Calculated properties

With r2SCAN+rVV10, we obtain for ZrSnS4 (C2/m) (remark: without LO-TO splitting) a maximum zone-center phonon frequency (no LO-TO splitting) of 336 cm^-1.